Calculated properties

According to r2SCAN+rVV10, the reaction C=C + HBr → C(Br)-CH of one molecule with one C=C bond in hydrogenated amorphous carbon (a-C:H) with 36% H (modelled as C96H54) (at one 1.34 Å bond picked for a low transition state, with the attacked C bonded to 3 C, and the double bond's other C to 1 H and 2 C at angles of 119° and 126° to the bond, in the product) (remark: the glass is a bond-switching model) has a distance from the attacked C to the double bond's other C of 1.51 Å, a distance of the molecule's bromine atom from the attacked carbon atom of 2.06 Å, a distance between the Br of the molecule and the transferred H of 2.86 Å and a distance from the double bond's other C to the transferred H of 1.10 Å.